Q: What does RPBE//rev-vdW-DF2 give for H2 adsorbed on Mo(111) (remark: the same calculation in rev-vdW-DF2 missed its lab check)?
A: The adsorbate binding energy (negative = attractive) is -0.03 eV.

Q: What does RPA+rSE@PBEsol//r2SCAN+rVV10 give for acetylacetone (enol) adsorbed on bare β-Si3N4(0001) (molecular adsorbate, areal density 0.67 nm⁻²) (remark: not checked against measurements; the surface is metastable, as it has a lower form; at best metastable, as a reacted form is lower in r2SCAN+rVV10)?
A: The electronic adsorption energy ΔE_ads, exothermic negative is -3.77 eV.

Task: estimate the rev-vdW-DF2//r2SCAN+rVV10 result for GaEt3 adsorbed on Si(111), with one CH3 on each top Si atom (coverage 0.87 per nm², intact) (remark: not checked against measurements).
Answer: electronic adsorption energy ΔE_ads, exothermic negative -0.53 eV

Q: What does rev-vdW-DF2//r2SCAN+rVV10 give for SiCl4 adsorbed on α-quartz SiO2(10-10) with 7.6 vicinal silanols per nm² (coverage 0.76 per nm², intact) (remark: the same calculation in r2SCAN+rVV10 missed its lab check)?
A: The electronic adsorption energy ΔE_ads, exothermic negative is -0.31 eV.